Calculated properties

According to r2SCAN meta-GGA, Ga1 Mn1 Ni1 (No. 107) has a total magnetic moment per atom of 1.40 μB/atom.